DFT results

DD-PBE0 on HSE06 geometries gives Cu on the Ga site (CuGa) in α-gallium(III) nitride (charge 0, spin 1, about Cs symmetry, nucleus: Ga with 4 N at 1.94 to 1.96 Å, 3.18 Å from the atom with the most spin) a C_Q(⁶⁹Ga) of 6.05 MHz and a Voronoi spin population of the atom of 0.003 electrons.
PBEsol on HSE06 geometries gives interstitial N in InGaZnO4 [P2/m] (Ga and Zn ordered in rows, charge +1, spin 1, about Cs symmetry, nucleus: Ga with 5 O at 1.87 to 2.11 Å, 2.59 Å from the atom with the most spin) (remark: this charge is never the stable one) a C_Q(⁶⁹Ga) of 11.3 MHz and a Voronoi spin population of the atom of 0.012 electrons.
HSE06 gives a defect pair of Si on the Ga site and a Ga vacancy (SiGa–VGa) in monoclinic gallia (charge -1, spin 1/2, on the Ga site with 4 O at a mean 1.84 Å and the Ga site with 4 O at a mean 1.84 Å, about Cs symmetry, nucleus: Ga with 4 O at 1.83 to 1.87 Å, 4.14 Å from the atom with the most spin, mean of 2 alike) (remark: this charge is never the stable one; the sign means little, as η is near 1) a C_Q(⁶⁹Ga) of 16.3 MHz and an EFG asymmetry (V_xx − V_yy)/V_zz of 0.95.